DFT results

| compound | symmetry | case | method | remark | result |
|---|---|---|---|---|---|
| Mo4W2Ta2Ti | C2/m, no. 12 | - | vdW-DF3-opt2 | - | density of states within about 0.2 eV of the Fermi level 0.550 states/eV per atom |
| Ga3Zr5 | - | thin film exposing the (101) face, about 7 Å thick | r2SCAN meta-GGA | - | density of states within about 0.2 eV of the Fermi level 1.182 states/eV per atom |
| Cu2Ag3Co | C2/m, no. 12 | - | GGA-PBEsol | - | density of states within about 0.2 eV of the Fermi level 0.764 states/eV per atom; spin polarisation near the Fermi level -61.52 %; shear modulus (Hill average) 37.34 GPa; Young's modulus (Hill average) 103.0 GPa; largest spin moment on one atom 1.552 μB; Poisson's ratio (Hill average) 0.379 |
| PtRu | P4/nmm, no. 129 | (110) surface, 3.8 Å film | GGA-PBEsol | - | density of states within about 0.2 eV of the Fermi level 1.531 states/eV per atom |
| Sn3FeLa | I4mm, no. 107 | (100) surface, 4.7 Å film | r2SCAN meta-GGA | - | density of states within about 0.2 eV of the Fermi level 0.388 states/eV per atom; spin polarisation near the Fermi level -54.39 %; largest spin moment on one atom 2.856 μB |
| YbPtGe | Pnma | (001) surface, 14.9 Å film | HSE06 hybrid DFT | doubtful | density of states within about 0.2 eV of the Fermi level 0.422 states/eV per atom |
| Cu2AgRu | - | thin film exposing the (11-20) face, about 8 Å thick, with Mg for the outermost Ag | HISS | - | density of states within about 0.2 eV of the Fermi level 0.323 states/eV per atom; spin polarisation near the Fermi level -17.44 %; largest spin moment on one atom 1.566 μB |
| Al3Au4 | I4/mmm, no. 139 | - | optB86b-vdW | - | density of states within about 0.2 eV of the Fermi level 0.149 states/eV per atom |